Computed values

Crystal & Symmetry & Theory & Remark & Result & experiment \\
\hline
tetragonal intermetallic Ti$_5$Ru$_3$ & P4/mmm & DFT-PBEsol & - & lowest optical phonon frequency at Γ (imaginary shown as negative) 86.00 cm⁻¹ & - \\
tetragonal Cu$_2$F$_2$SSeSr$_2$ & P4mm & DFT-PBEsol & - & incompressibility 71 GPa & - \\
tetragonal tin oxide (SnO$_2$) & I-4 & DFT-HSE06 & - & calculated E$_g$ 4.06 eV & SnO2 (rutile, P42/mnm): band gap = 3.7 eV (0 K) \\
monoclinic indium gallium aluminum nitride (In$_2$GaAl$_2$N$_5$) & Cm & DFT-r2SCAN & - & ε$_∞$ (isotropic average) 5.628; long-wavelength index of refraction (isotropic average) 2.372 & - \\
orthorhombic CN$_2$Nb$_4$Si & Pmm2 & PET-OMat-S (machine-learned potential) & - & lowest optical phonon frequency at Γ (imaginary shown as negative) 110.4 cm⁻¹ & - \\
tetragonal intermetallic Mg$_4$ScAg & P4/mmm & TM & - & mean density of states in a window of roughly ±0.2 eV centred on E$_F$ 0.675 states/eV per atom & - \\
monoclinic Ge$_3$S$_2$Sn$_3$Te$_4$ & Cm & PBE0 & doubtful: the cells may differ in a second way, such as a distortion that only some of them made, so their differences needn't come from the stated change & calculated E$_g$ 1.07 eV & - \\
hexagonal rhenium nitride (Re$_2$N) & P6$_3$/mmc & PET-OMat-S (machine-learned potential) & - & volume per atom 11.7 Å³ per atom & - \\